{"formula": "clean 2×1-reconstructed Si(001) surface", "case": "band of the Ge-Si stretch of SiH2 bonded to Cl and Ge (mixed with the motion of the slab's own bonds; one mode per cell) at the reacting site after the step SiH3Cl(g) → SiH2Cl* + H* (at the two atoms of one dimer (bare Si and bare Ge)), A_cell = 2.4 nm²", "xc": "GGA-PBEsol", "remark": "the product may have lower forms", "harmonic frequency [cm^-1]": 348}
{"formula": "CuAu-type InGaAs2", "case": "ruthenium replacing gallium (RuGa), total magnetic moment 0 μB for q = +1 and 1 μB for q = 0", "xc": "DD-r²SCAN", "remark": "such values missed their lab check", "relaxation energy in charge state +1, from the equilibrium geometry of charge state 0 [eV]": 0.18, "Huang–Rhys factor on the q = +1 potential energy surface, starting from the q = 0 structure": 14, "effective phonon frequency ħΩ for charge state +1 in the +1/0 configuration coordinate diagram [meV]": 12, "relaxation energy in charge state 0, from the equilibrium geometry of charge state +1 [eV]": 0.17, "Huang–Rhys factor on the q = 0 potential energy surface, starting from the q = +1 structure": 13, "effective phonon frequency ħΩ for charge state 0 in the +1/0 configuration coordinate diagram [meV]": 12}
{"formula": "HfN", "sg": "Fm-3m, cubic", "case": "migration of the carbon interstitial, in its equilibrium configuration C kicks out a host N atom and occupies its site", "xc": "r²SCAN+rVV10 + harmonic transition-state theory on rescaled r²SCAN geometries and vibrations", "remark": "not checked against measurements; most of the impurity would be trapped at vacancies, so a measured diffusivity would be lower; reaching this path from the most stable site may cost more", "log₁₀ D (D in m²/s) at 100 °C": -40.2, "log₁₀ D (D in m²/s) at 400 °C": -25.4, "log₁₀ D (D in m²/s) at 800 °C": -18.6, "apparent activation energy of the diffusion coefficient at 400 °C [eV]": 2.45, "log₁₀ of the diffusivity prefactor in m²/s at 400 °C": -7.1}
{"formula": "Ga2O3 in the amorphous phase", "case": "Ga atom (bonded to 5 O; to 4 O without the defect; 3.15 Å from the defect) at an O vacancy (charge 0; the missing O was bonded to 3 Ga; nearest metals Ga at 2.1 Å, Ga at 2.1 Å, Ga at 2.3 Å, Ga at 3.0 Å and Ga at 3.2 Å)", "xc": "r²SCAN", "remark": "not checked against measurements; a learned potential made the glass; with the core hole its sign may differ", "Ga 1s binding energy shift without final-state effects, relative to the Ga average in the defect-free film [eV]": -0.29, "Ga 1s binding energy shift in the initial-state approximation, relative to the same atom without the defect [eV]": -0.22}
{"formula": "NbF4(NH3) + F⁻ channel of DEA to gaseous NbF5(NH3)", "xc": "CCSD(T)//ωB97X-D3(BJ)", "remark": "not checked against measurements", "0 K thermochemical threshold energy [eV]": 2.15}
{"formula": "pristine aluminum (111) substrate", "case": "O atom (in C11H10Co2O5; bonded to C; one of 5 alike) of the adsorbed product of the step CCTBA → CO* + C11H10Co2O5* (CCTBA dissociates at its Co-C bond), areal coverage of 0.91 per square nanometer", "xc": "RPBE ΔSCF on r²SCAN+rVV10 geometries", "remark": "not checked against measurements; the product may have lower forms", "ΔEB(O 1s) + Φ(adsorbate-free surface), relative to gaseous Co2(CO)6(HC≡CtBu), O bonded to C [eV]": -2.52}
{"formula": "dangling bond of Ge3≡Ge• type near the Ge(001)/HfO2 interface", "case": "0.7 Å into the Ge from interface 2, the lower (001) face of Ge against HfO2, total charge 0, reaction: Ge• + HF → Ge-F + H", "xc": "RPBE", "remark": "one path at one site in one model; the released atom ends up bonded, not free; not checked against measurements", "forward activation energy [eV]": 0.00}
{"formula": "AlH(CH3)2(ads) → Al(CH3)2(ads) + H(ads) on Al-terminated NiAl(100)", "xc": "harmonic transition-state theory on optB88-vdW//rev-vdW-DF2", "remark": "the same calculation in rev-vdW-DF2 missed its lab check on barriers", "log10 of the rate constant of the forward reaction in s⁻¹ at 200 °C": 9.4, "log10 of the rate constant of the forward reaction in s⁻¹ at 300 °C": 10.1, "log10 of the rate constant of the forward reaction in s⁻¹ at 400 °C": 10.6, "log10 kb (s⁻¹ per site, unit coverages) at 300 °C": 8.5, "log10 of the reaction probability per gas-surface collision at 300 °C": 0.0}
{"formula": "rearranged form of bare monoclinic HfO2(001), then modified (added HCl: 0.9 per nm²)", "case": "recoil ejection of Cl from the surface, Cl atom 0.86 Å below the topmost atom, with 2 Cl-Hf bonds to the surface, recoil along the outward surface normal, 1.06 nm² cell, 0 K", "xc": "HSE06 on r²SCAN geometries", "remark": "not checked against measurements", "neutral Cl removal energy at frozen geometry [eV]": 5.78}
{"formula": "amorphous oxide of In and Zn in the atomic ratio 1:5", "case": "O atom (bonded to 4 Zn; 3.73 Å from the defect) at interstitial H (charge -1; as H on metal; nearest metals Zn at 1.6 Å, Zn at 1.6 Å, Zn at 2.6 Å, Zn at 2.7 Å and Zn at 2.9 Å)", "xc": "r²SCAN", "remark": "not checked against measurements; a learned potential made the glass; the structure isn't a minimum in HSE06; usually not the lowest form at this charge; includes a lasting rearrangement of the glass; without the cell's charged background, about 0.2 eV higher per unit of positive charge; with the core hole its sign may differ", "O 1s binding energy shift without final-state effects, relative to the O average in the defect-free film [eV]": 0.11, "O 1s binding energy shift in the initial-state approximation, relative to the same atom without the defect [eV]": 0.03}
{"formula": "NbSi2", "sg": "P6222", "case": "free-standing 1.1 nm thick (0001) film, 5 atomic layers", "xc": "r²SCAN", "remark": "this method missed its lab check on elements' work functions", "work function Φ [eV]": 4.06}
{"formula": "an O dangling bond (backed by one Si) near the interface of SiO2 on Si(110)", "case": "5.7 Å into the amorphous SiO2 from interface 1, total charge 0, reaction: O-H + H′2 → O-H′ + HH′", "xc": "r²SCAN+rVV10", "remark": "one path at one site in one model; the same calculation in HSE06 missed its lab check", "relative energy of the initial configuration (zero: neutral passivated defect alone + gaseous H2) [eV]": -0.06, "ΔETS relative to a lone neutral passivated DB and H2 gas [eV]": 2.66, "E_final − [E(isolated neutral passivated site) + E(H2, gas)] [eV]": -0.06}
{"formula": "InGaZnO4", "sg": "P2/m, monoclinic", "case": "defect pair of aluminum replacing zinc and a vacant gallium site (AlZn–VGa), cation-ordered cell, M = 1 μB at charge -1, M = 0 μB at charge -2", "xc": "r²SCAN + one-dimensional multiphonon theory with HSE06 coupling", "remark": "one charge is never the lowest (negative U); the same atoms are lower as another defect; from an extrapolated curve; such values missed their lab check badly, and real capture can be far faster", "hole capture cross-section σp at room temperature via direct multiphonon emission, defect charge q = -2 before capture [cm²]": 4.1e-15}
{"formula": "cubic SrTiO3 (Pm-3m) doped with Ge on 6.25% of the Ti sites (1.0×10²¹ cm⁻³)", "case": "periodic dopants in charge state q = 0, undoped lattice parameters from r2SCAN, w/o SOC", "xc": "LAK on r²SCAN geometries", "remark": "not checked against measurements", "number of free charge carriers in the host bands per impurity atom": 0.00}
{"formula": "shorted wurtzite-Al0.67Sc0.33N (0001) capacitor with Pt(111) as the lower and Au(111) as the upper electrode", "case": "8 cation planes thick, ordered alloy with zigzag chains of the rarer cation, fcc Pt and fcc Au strained to fit the film, abrupt single-domain model, at the bottom electrode", "xc": "PBEsol with a finer k-mesh on r²SCAN+rVV10 geometries", "remark": "the same calculation in r2SCAN+rVV10 missed its lab check; includes any change in the interface's bonding", "n-type SBH difference between polarization states (away from minus toward the electrode) [eV]": -0.33}
{"formula": "reactant complex (RC) for the ligand-exchange reaction WCl5 + Al(C2H5)3 → W(C2H5)Cl4 + Al(C2H5)2Cl in the gas phase", "case": "spin multiplicity 2", "xc": "ωB97X-D3(BJ)", "total spin population on the atoms of the first reactant": 0.98}
{"formula": "*Mo(NH)(PF3)4 → *Mo(PF3)4 + *NH on β-Mo2N(001) (Mo/N-terminated)", "xc": "harmonic transition-state theory on optB88-vdW//rev-vdW-DF2", "remark": "the same calculation in rev-vdW-DF2 missed its lab check on barriers; further bonds break past the saddle", "log10 kb (s⁻¹ per site, unit coverages) at 300 °C": 5.8}
{"formula": "HfZrO4", "sg": "Pc, monoclinic", "case": "lanthanum replacing hafnium (LaHf), total magnetic moment 3 μB for q = +2 and 2 μB for q = +1", "xc": "HSE06 + one-dimensional multiphonon theory", "remark": "the same atoms are lower as another defect; the spin is unsure; the host also self-traps holes; such values missed their lab check badly, and real capture can be far faster", "hole capture cross-section σp at room temperature via direct multiphonon emission, defect charge q = +1 before capture [cm²]": 9.6e-18, "hole capture cross-section σp at 150 K via direct multiphonon emission, defect charge q = +1 before capture [cm²]": 7.1e-19, "hole capture cross-section σp at 450 K via direct multiphonon emission, defect charge q = +1 before capture [cm²]": 3.4e-17, "Cp (300 K, direct multiphonon capture, defect charge q = +1 before capture) [cm³/s]": 7.1e-11, "activation energy of the hole capture cross section near 300 K for charge state +1 [eV]": 0.09}
{"formula": "zinc-blende AlAs", "sg": "F-43m", "case": "Al on As's site, net spin 3 μB at charge +1 and 2 μB at charge 0", "xc": "HSE", "remark": "the carrier changes its orbital on the way; such barriers missed their lab check, and real ones can be far lower", "Marcus-theory energy barrier to electron capture, initial charge +1 [eV]": 0.91, "Eb (Marcus), hole capture, q = 0 [eV]": 0.17}
{"formula": "amorphous oxide of In and Zn in the atomic ratio 5:1", "case": "In atom (bonded to 6 O; 2.51 Å from the defect) at interstitial H (charge -1; as H on metal; nearest metals In at 1.8 Å, In at 2.3 Å, In at 2.5 Å, In at 3.1 Å and In at 3.1 Å)", "xc": "HSE06 on r²SCAN geometries", "remark": "such values missed their lab check, which had only other elements; a learned potential made the glass; usually not the lowest form at this charge; includes a lasting rearrangement of the glass", "¹¹⁵In quadrupolar coupling constant C_Q [MHz]": 275}
{"formula": "2×1-reconstructed clean Si(001) surface at +1.5% biaxial in-plane strain", "case": "neutral N atom on Si's site, lateral cell area of 2.44 nm²", "xc": "r²SCAN+rVV10", "remark": "this method missed its lab check; includes a rearrangement of the surface; the dopant has lost some of that site's bonds", "layer-9-to-layer-2 segregation energy, negative values favour segregation [eV]": -1.00}
{"formula": "non-crystalline In–Ga–Zn oxide with [In]:[Ga]:[Zn] = 3:1:2", "case": "O atom (bonded to 2 In and 2 Ga; 3.58 Å from the defect) at an O vacancy holding two H (charge 0; as two H on metals; the missing O was bonded to 4 In; nearest metals In at 2.1 Å, In at 2.2 Å, In at 2.5 Å, In at 2.5 Å and Ga at 3.6 Å)", "xc": "r²SCAN", "remark": "such values missed their lab check; a learned potential made the glass", "¹⁷O QCC (C_Q) [MHz]": 3.80, "quadrupole asymmetry parameter η": 0.48}
{"formula": "amorphous oxide of In and Zn in the atomic ratio 1:1", "case": "O atom (bonded to 2 In and 1 Zn at 1.97 to 2.08 Å), quenched sample no. 5, free of defects", "xc": "r²SCAN", "remark": "such values missed their lab check; a learned potential made the glass", "¹⁷O QCC (C_Q) [MHz]": 2.66, "quadrupole asymmetry parameter η": 0.13}
{"formula": "zircon (ZrSiO4)", "case": "rhodium replacing silicon (RhSi)", "xc": "HSE", "q_max (stable charge states) [e]": 2}